orthorhombic Sr3Cu6P5 (Pmmn)
functional: r²SCAN
resistivity times mean free path along worst axis: 65.1 ×10⁻¹⁶ Ω m²

monoclinic Ti4Nb2C3P3 (C2/c)
functional: r²SCAN
resistivity times mean free path along worst axis: 37.7 ×10⁻¹⁶ Ω m²